Within DD-PBE0 on HSE06 geometries, a Ta–Zr defect pair (Ta_Hf–Zr_Hf) in HfO₂ (Pca2₁, No. 29) (charge 0, spin 1/2, about C1 symmetry, nucleus: O with 3 Hf at 2.12 to 2.24 Å and 1 Ta at 2.13 Å, 2.13 Å from the atom with the most spin) (remark: the electron may be partly the host's own) is found to have an isotropic hyperfine interaction with the oxygen-17 nucleus of 0.97 MHz, a ¹⁷O anisotropic HFCC A_aniso (A∥ = A_iso + 2A_aniso) of -4.44 MHz, a ¹⁷O quadrupolar coupling constant C_Q of -1.85 MHz and a local spin population from Voronoi analysis of 0.041 electrons.
Within PBEsol ΔSCF on r2SCAN+rVV10 geometries, a C atom (bonded to 3 H and Al; C-Al 1.98 Å) of intact adsorbed AlMe2(OiPr) on OH-terminated m-ZrO₂(1̄11) (4.5 bridging OH nm⁻²) (coverage 0.75 per nm²) (remark: its lab check passed, but had no case like this; a bond of the surface opens) is found to have a C 1s core-level binding energy (CLBE, from the surface's pre-adsorption vacuum level, aligned to one measured peak) of 288.02 eV.
Si-N bond breaking in silicon nitride (modeled by the cluster Si(OH)₂F-NHSiH₃) by an aqueous etchant of HF plus H₃PO₄ (3 further explicit waters, etchant at 1 mol/L, its parts already together, an alternative to the lowest path found, associative path) was studied in ωB97M-V/SMD//B3LYP-D4 (remark: this method missed its lab check; ωB97M-V's Si-N barriers are far below those from measured etch rates), where its Gibbs free energy of activation ΔG‡ at 25 °C for the greatest climb from the reactants or any previously reached minimum equals 56.0 kJ mol⁻¹.
A C atom (in C4H13HfO4; bonded to 3 H and O; C-O 1.44 Å) of reacted Hf(OMe)4 (turned into C4H13HfO4 (with H from the slab, on O)) on amorphous SiO₂ (OSiMe3: 2.1 nm⁻², OH: 2.1 nm⁻²) (coverage 0.69 per nm²) was studied in r2SCAN ΔSCF on r2SCAN+rVV10 geometries (remark: not checked against measurements; one small patch, and a learned potential made the glass; the surface is metastable, as it has a lower form; other products may be lower), where its E_b(C 1s) − E_b(1s of C bonded to 3 H and O in gaseous Hf(OMe)4) equals -0.43 eV, its initial-state part of the C 1s shift (relative to C bonded to 3 H and O in gaseous Hf(OMe)4) equals 0.42 eV and its final-state (screening) part of the C 1s shift (relative to C bonded to 3 H and O in gaseous Hf(OMe)4) equals -0.85 eV.
Within rev-vdW-DF2, Pd in place of one Al atom in the top plane of the Al-terminated γ-TiAl(110) surface (indices of the four-atom cell) is found to have a perpendicular height of palladium measured from the outermost atoms of the clean surface of -0.17 Å, a Pd displacement from the ideal lattice site of 0.17 Å, a r(Pd–nearest Al) of 2.58 Å, a r(Pd–nearest Ti) of 2.74 Å, a Pd Bader charge of -1.45 e and a maximum atomic displacement d_max in the host of 0.08 Å.
Within r2SCAN on HSE06 geometries, a Bi atom occupying an Al lattice site in alpha-Al₂O₃ (charge +1, spin 1/2, about C3 symmetry, nucleus: Bi with 6 O at 2.08 to 2.22 Å, part of the defect and with the most spin) is found to have a local spin population from Voronoi analysis of 0.238 electrons.
Within r2SCAN+rVV10, the etch step (*Ge)(*Si)Ge(OH)2 + H2O(g) + H2O(g) → (*Si)Ge(OH)3 + *GeH + H2O(g) (H2O breaking the Ge-Ge back bond, with a second H2O as the proton's relay; once the site has reacted with 1 H2O) on Si0.5Ge0.5(100)-(2×1), with one H on each dimer atom (at the Ge that starts bonded to O at 1.79, O at 1.80, Si at 2.40 and Ge at 2.44 Å, whose 2.44 Å bond breaks, 1.22 nm² cell) (remark: one random arrangement of the alloy) is found to have a zero-point vibrational energy (ZPVE) correction to the barrier height from the adsorbed state of -0.15 eV, a ΔZPE (separated reactants → TS) of 0.06 eV, a ZPE contribution to E_coads of both molecules before reaction of 0.21 eV and a zero-point vibrational energy (ZPVE) correction to the reaction energy, with reactants and products at infinite separation of 0.00 eV.
Within LAK with a full core hole on r2SCAN geometries, an O atom (neighbours In at 2.14 Å (which has 6 O), In at 2.15 Å (5 O), In at 2.15 Å (6 O), In at 2.17 Å (6 O)) in amorphous In-Zn oxide (In:Zn = 5:1) (defect-free, quenched sample 7, rearranged to a lower form, 1 eV broadening, energy scale calibrated to ZnO's measured peak) (remark: not checked against measurements; a learned potential made the glass) is found to have an oxygen K-edge photoabsorption cross section at peak 1 of 4 of 1.04 Mb, an O K-edge absorption cross section at the 2nd of 4 peaks of 0.63 Mb, an O K-edge XANES intensity at the top of peak 3 of 4 (as a cross section) of 0.73 Mb and an O K-edge NEXAFS peak height (absolute cross section, 4th of 4 peaks) of 0.46 Mb.
Within PBE0-D3(BJ) on r2SCAN+rVV10 geometries, the reaction Si-H + NH3 → Si-NH2 + H2 of one molecule with one Si-H bond in Si₅₂N₅₆H₁₆ model of Si-rich a-SiN:H with 13% hydrogen content (at one 1.48 Å bond picked for a low transition state, with the attacked Si bonded to 1 H and 3 N, and the leaving H to 1 Si) (remark: the glass is a bond-switching model; a higher saddle may lie on the way) is found to have a calculated Γ-point band gap of the cell at the transition state of 4.10 eV.
A C interstitial defect in c-In₂O₃ (charge +4, no free-carrier scattering, 1e20 defects/cm³) was studied in PBEsol (partly with r2SCAN force constants) + T-matrix and Boltzmann transport (remark: the same calculation in r2SCAN missed its lab check on dopants that give free carriers; the defect's scattering is probably a little low), where its suppression of the phonon thermal conductivity at 300 K equals 37 % and its increase in inverse thermal conductivity at 300 K equals 46 m K/kW.
A surface As atom (bonded to 3 Ga, and to Si of the adsorbate; 0.4 Å below the adsorbate-free surface's top heavy atom) beside reacted SiH2I2 (split into H2ISi (on As) and I (on Ga)) on clean GaAs(110) surface (coverage 0.74 per nm²) was studied in HSE06 ΔSCF on r2SCAN+rVV10 geometries (remark: its lab check passed, but had no case like this; its calibration, in a metal, may not carry over; other products may be lower), where its As 3d5/2 core-level binding energy (CLBE, from the surface's pre-adsorption vacuum level, aligned to one measured peak) equals 46.31 eV.
IrF₆* → IrF₅* + F* on Ir(211) already carrying 3.7 × 10¹⁴ Al adatoms/cm² (1.09 nm² cell) was studied in RPBE//rev-vdW-DF2 (remark: the surface itself rearranges; the clean surface was searched harder than the layer; the clean surface's value is doubtful; it binds differently on the clean surface; the top lies below the separated reactants or products), where its change in transition-state energy from the clean surface, with both energies relative to the gas equals -2.47 eV.
polar orthorhombic (Pca21) HfO2 with Ce on 12.5% of the cation sites ((001) film at -2% biaxial strain, one quasi-random Hf28Ce4O64 cell) was studied in r2SCAN+rVV10, where its V per cation equals 33.25 Å³, its average anion off-centering along the polar direction, relative to the fluorite sites equals 0.277 Å and its average in-plane stress (positive = tensile, negative = compressive) equals -9.6 GPa.
Within binary-encounter-Bethe (BEB) theory on G0W0 levels//ωB97X-D3(BJ), gaseous SnCl3(OtBu) (name: (tert-butoxo)trichlorotin) (remark: this method missed its lab check) is found to have a peak total electron-impact ionisation cross-section of 26.1 Å².
Within r2SCAN, a N–Si defect pair (N_O–Si_La) in hexagonal La₂O₃ (charge +2, at a 4-fold site of O, C1 symmetry, local vibrational mode: the 5th highest of 5, shared by the defect's N and Si) (remark: its lab check passed, but had no case like this) is found to have a harmonic vibrational frequency shift on substituting ³⁰Si for the defect's ²⁸Si of -3.2 1/cm, a harmonic wavenumber shift Δν for ¹⁵N-for-¹⁴N substitution at the defect's nitrogen atom of -11.4 1/cm and a harmonic isotopic shift on replacing ¹⁶O with ¹⁸O at a site 1.53 Å from the defect's N of -10.9 1/cm.
The reaction CoCl2(py)* + 2 H* (on O) → Co vacancy holding 2 H + CoCl2(py)(g) (py = pyridine) at a top Co atom (originally bonded to 5 O) on clean CoO(100) surface (1.42 nm² cell) was studied in r2SCAN+rVV10 (remark: not checked against measurements; a structure isn't fully relaxed), where its energy cost of releasing the etch product from the surface into the gas phase equals 3.25 eV.
Within LDA, Tm-doped antipolar orthorhombic Pbca Hf₀.₅Zr₀.₅O₂ with 6.25% Tm on the cation sites and 1.56% charge-compensating O vacancies on the O sites (stress-free, one quasi-random Hf15Zr15Tm2O63 cell) (remark: not checked against measurements) is found to have a ΔE vs. Pca2_1 of -12.4 meV per formula unit.
A substitutional Re impurity in C (Fd3̄m, No. 227) (charge +1, 2 unpaired electrons, no free-carrier scattering) was studied in PBEsol (partly with r2SCAN force constants) + T-matrix and Boltzmann transport (remark: the same calculation in r2SCAN missed its lab check on dopants that give free carriers; leaves out scattering by the defect's spin or reorientation; rough, as it's largely extrapolated to long waves; from a small supercell, whose images affect the defect strongly), where its κ_lat(300 K) at a defect concentration of 1×10²¹ cm⁻³ equals 76.9 W m⁻¹ K⁻¹.
An N atom (bonded to 2 H and C) of intact adsorbed aniline on bare Si(111), with adatoms and rest atoms (2×2) (coverage 0.65 per nm²) was studied in r2SCAN ΔSCF on r2SCAN+rVV10 geometries (remark: the real surface's full reconstruction is left out), where its N 1s core-level binding energy (CLBE, from the surface's pre-adsorption vacuum level, aligned to one measured peak) equals 404.22 eV.
the P_Si–H complex near the Si(001)/Si₃N₄ interface (9.3 Å into the Si from interface 1) was studied in HISS (remark: one site in one model; shallow levels aren't counted; the passivant doesn't stay bonded at the defect; its depth differs with its charge), where its stable defect charge at E_F − E_V = 0, with E_V that of Si equals 2 e and its q at E_F = E_CBM of Si equals 0.00 e.
WOF adsorbed on Si-terminated tetragonal WSi2(112) precovered with 9.6 O per nm² (1.24 nm² cell) was studied in optB88-vdW//rev-vdW-DF2 (remark: the same calculation in rev-vdW-DF2 missed its lab check on clean surfaces; the surface itself rearranges; the layer rearranges into a higher form than its reference, and a lower one may exist; the layer has a lower arrangement that the search missed; the search may have missed a lower arrangement of the layer; may include a further rebuilding of the surface), where its chemisorption or physisorption energy (negative if bound) equals -5.66 eV.
Within r2SCAN ΔSCF, a Ga atom (with a share of the trapped electrons; neighbours O at 1.85, 1.96 and 2.31 Å; nearest metal Zn at 2.47 Å; 2.63 Å from the defect) at an O vacancy holding one H (charge -1; as H on metal; the missing O was bonded to 2 Ga and 1 Zn; nearest metals Ga at 1.9 Å, Zn at 2.1 Å, Ga at 2.6 Å, Zn at 3.0 Å and Zn at 3.1 Å) in amorphous ternary oxide containing gallium and zinc in a mole ratio of 1 to 1 (remark: not checked against measurements; a learned potential made the glass; metals trap two of the electrons; without the cell's charged background, about 0.2 eV higher per unit of positive charge) is found to have a Ga 2p BE shift vs. mean Ga BE of the defect-free film of -0.20 eV.
Within ωB97X-D3(BJ), gaseous Co(EtCp)(OH) (name: (ethylcyclopentadienyl)(hydroxo)cobalt) is found to have a q_Hirshfeld(Co) of 0.36 e, a Hirshfeld charge of the ethylcyclopentadienyl group of -0.07 e, a charge on the hydroxy group from Hirshfeld population analysis of -0.29 e, a net Hirshfeld spin population at the Co site of 2.57, a Hirshfeld spin population on the ethylcyclopentadienyl ligand of 0.26 and an integrated spin density on the OH ligand (Hirshfeld partitioning) of 0.17.
A Rh interstitial defect in TaN (P6̄2m, No. 189) was studied in optB86b-vdW on r2SCAN geometries (remark: not checked against measurements; may not be converged with the cell's size; it pushes an atom of N off its site), where its Rh defect formation energy (reference: elemental bulk Rh) equals 6.94 eV.
Within r2SCAN, an O atom (bonded to 1 In and 2 Ga; to 1 In and 3 Ga without the defect; 3.11 Å from the defect) at an O vacancy (charge 0; the missing O was bonded to 1 In, 1 Ga and 1 Zn; nearest metals In at 1.8 Å, Ga at 2.0 Å, Zn at 2.2 Å, In at 3.3 Å and In at 3.5 Å) in amorphous mixed oxide of indium, gallium and zinc in the atomic proportions 2:3:1 (remark: such values missed their lab check; a learned potential made the glass; includes a lasting rearrangement of the glass) is found to have a NQCC C_Q for ¹⁷O of 5.54 MHz and an electric field gradient asymmetry parameter of 0.24.
The reaction TiCl4 → TiCl3* + Cl* (dissociative adsorption) on bare Cu2O(111) (1.24 nm² cell) was studied in HSE06-D3(BJ)//r2SCAN+rVV10 (remark: its electronic state is in doubt; other bonds change too), where its calculated band gap of the thin slab at the transition state (surface states included) equals 0.85 eV.
Within r2SCAN+rVV10, O₂ on a β-Si₃N₄(101̄0) substrate with NH₂ and NH areal densities of 4.5 and 4.5 nm⁻², respectively (coverage 0.76 per nm², intact) (remark: at best metastable, as a reacted form is lower in r2SCAN+rVV10) is found to have a d_min(O_ads···H_surf), nonbonded of 2.48 Å and a largest Δr(O–O) upon adsorption of 0.000 Å.
Within r2SCAN, an O atom (bonded to 4 In; 3.82 Å from the defect) at an O vacancy holding two H (charge +2; as one H on metal and a hydroxyl; the missing O was bonded to 2 In and 2 Zn; nearest metals In at 2.1 Å, In at 2.1 Å, Zn at 2.2 Å, Zn at 2.5 Å and Ga at 3.4 Å) in amorphous InGaZnO4 (cooled at 3 K/ps) (remark: such values missed their lab check; a learned potential made the glass; the sign means little, as η is near 1) is found to have a NQCC C_Q for ¹⁷O of -1.18 MHz and an electric field gradient asymmetry parameter of 0.93.
An H atom (neighbours Zn at 1.62 Å (which has 3 O), In at 2.00 Å (5 O); nearest O at 2.62 and 2.86 Å) at an O vacancy holding one H (charge 0; as H on metal; the missing O was bonded to 2 In and 2 Zn; nearest metals Zn at 1.8 Å, In at 2.1 Å, Zn at 2.5 Å, In at 2.5 Å and Zn at 3.7 Å) in amorphous mixed oxide of indium, gallium and zinc in the atomic proportions 3:1:1 was studied in r2SCAN (remark: a learned potential made the glass; it may ionize in a larger cell; this form is never the stable one in HSE06), where its s-orbital spin population in the atom's PAW sphere equals 0.006 electrons.
A C atom (bonded to 3 H and C; C-C 1.48 Å) of intact adsorbed acetylacetone (enol) on hydroxylated (001) face of anatase-phase TiO₂ bearing 4.7 terminal OH groups per square nanometer (coverage 0.78 per nm²) was studied in PBEsol ΔSCF on r2SCAN+rVV10 geometries (remark: the real surface's full reconstruction is left out), where its C 1s core-level binding energy (CLBE, from the surface's pre-adsorption vacuum level, aligned to one measured peak) equals 291.09 eV.
Within ωB97M-V//ωB97X-D3(BJ), the gas-phase ligand exchange WO2Cl2 + SiF4 → WO2ClF + SiClF3 (remark: not checked against measurements) is found to have an enthalpy of activation at 298 K (singlet pathway, from separated reactants) of 97.3 kJ mol⁻¹.
Within r2SCAN+rVV10, a freestanding Hf₀.₅Zr₀.₅O₂ membrane with (001) faces and 6 cation layers, derived from the monoclinic P21/c polymorph (Hf and Zr in alternate planes, 2×1 cell, bare, doped with 1 Ta for Hf and 1 N for O per 53 Å² cell, dopants in the middle layers) (remark: not checked against measurements) is found to have a shortest Ta–N distance of 1.97 Å and a mean bond-vector change far from the dopant atoms of 0.01 Å.